Within optB88-vdW, selenium (P3121) (+1% [0001] uniaxial strain) is found to have an energy relative to the unstrained structure of 0.494 meV/atom and a uniaxial stress (+ tensile, − compressive) of 0.584 GPa.
ordered AlTa0.5Nb0.5N2O (P1) (+1% (001) biaxial strain) was studied in DFT (PBE), where its energy relative to the unstrained structure equals 1.478 meV/atom and its average in-plane normal stress (+ tensile, − compressive) equals 1.538 GPa.
CsPbCl2Br perovskite (P4/mmm) (-1.2% (100) biaxial strain) was studied in DFT (PBE), where its energy relative to the unstrained structure equals 1.944 meV/atom and its average in-plane normal stress (+ tensile, − compressive) equals -0.662 GPa.
Within SevenNet-0 (machine-learned potential), ordered TlIn0.5Ga0.5Se2 (I-42m) (+4.5% [001] uniaxial strain) is found to have an energy relative to the unstrained structure of 9.558 meV/atom and a uniaxial stress (+ tensile, − compressive) of 2.397 GPa.